First-principles data

[r²SCAN+rVV10] single fluorine adatom on a bare ZrN(100) surface (remark: the program warned about an electronic state): distance to the nearest Zr atom (at the easiest hop's saddle) = 2.28 Å, height above the clean surface's outermost atom (at the easiest hop's saddle) = 1.69 Å, Bader charge (at the easiest hop's saddle) = -0.81 e, magnitude of its Hirshfeld spin moment (at the easiest hop's saddle) = 0.00 μB